SrSe (100) covered by NaCl (100); r2SCAN+rVV10; W_sep 0.265 J/m²; closest atomic contact across the interface 3.00 angstrom; interface dipole potential step ΔV -0.455 eV
LiCoO2 (0001) covered by SrO (100), coincidence cell 2; r2SCAN+rVV10; W_sep 1.54 J/m²; closest atomic contact across the interface 1.77 angstrom; interface dipole potential step ΔV 0.899 eV
P42/mnm RuO2(100) on I4/mmm Pt2Si(101), fit 2; r2SCAN+rVV10; W_sep 1.55 J/m²; closest atomic contact across the interface 1.66 angstrom; work function of RuO2 minus that of Pt2Si 0.736 eV
LiF (100) covered by MgBr2 (0001); r2SCAN+rVV10; W_sep 0.186 J/m²; closest atomic contact across the interface 3.27 angstrom; interface dipole potential step ΔV 0.0377 eV